| Crystal | Space group | Functional | Remark | ΔH$_{mix}$ relative to Mg$_{3}$Cu$_{2}$In$_{2}$ (Cmmm) and Pb$_{3}$Cu$_{2}$In$_{2}$ (Cmmm) [meV/atom] |
|---|---|---|---|---|
| Mg$_{2}$PbCu$_{2}$In$_{2}$ | No. 12 | BEEF-vdW | doubtful: it includes the strain energy of another functional's geometry | -5.013 |